DFT results

- CuThNS (P4/nmm): HSE computed minimum direct band gap 2.42 eV
- Ba3YTe2Se3 (P63/mcm): r2SCAN+rVV10 total magnetic moment per atom 0.0 μB/atom
- AgAu$_{2}$Th (Pmmn): r²SCAN formation enthalpy -0.6 eV atom⁻¹
- Br–Si–NH–Si–Cl dimers: GGA-PBE combined strain and steric hindrance energy 0.77 eV per dimer, IP 5.21 eV